First-principles data

[LC-ωPBE-D3(BJ)/SMD//B3LYP-D4] Ge-Si oxidation reaction of Ge(OH)F2-SiH3 (a molecular model of SiGe) with aqueous peroxyacetic acid, stepwise oxidative pathway, 1 M etchant, 3 added explicit waters (remark: this method missed its lab check; the change with temperature is unreliable; B3LYP-D4 and ωB97M-V disagree, so the saddle may be misplaced; ωB97M-V's barriers for Ge and SiGe are far above those from measured etch rates): log10 k (Eyring, per bond, k in s⁻¹, 80 °C, 1 M etchant) = 1.2